Simulation summary

When Mg3V2O8 [Cmce] (+1% biaxial strain in the (100) plane) is calculated with r2SCAN, the frequency of the lowest Γ-point optical mode (negative values denote imaginary frequencies) is 144.3 cm⁻¹, the ε$_{∞}$ (isotropic average) is 3.546 and the polarization-averaged long-wavelength refractive index is 1.883. We ran r2SCAN on Ti$_{2}$GeN [P6$_{3}$/mmc, #194] and found that its frequency of the lowest Γ-point optical mode (negative values denote imaginary frequencies) is 97.71 cm⁻¹.